Computed values

Task: estimate the PET-OMAD-S (machine-learned potential) result for ordered Y$_3$Zn$_2$In$_{0.5}$Ga$_{0.5}$ (C2/m) (remark: without LO-TO splitting).
Answer: ω$_{max}$(Γ) 177 cm⁻¹

Task: estimate the DFT-PBEsol result for Rh$_2$Ni$_3$ (Immm) ((100) biaxial strain, ε = -0.5%) (remark: without LO-TO splitting).
Answer: ω$_{max}$(Γ) 266 cm⁻¹

Task: estimate the DFT-HSE06 result for ScZr2Si (I-4m2).
Answer: electronic DOS in a window of about ±0.2 eV centered on the Fermi energy 0.781 states/eV per atom and mean magnitude of the group velocity on the Fermi surface 3.002 10⁵ m/s

Task: estimate the DFT-r2SCAN result for Hf2GaN (R3m) (at 7.5 GPa).
Answer: resistivity–mean free path product in the basal plane 13.31 10⁻¹⁶ Ω m² and ρλ product along [001] 22.63 10⁻¹⁶ Ω m²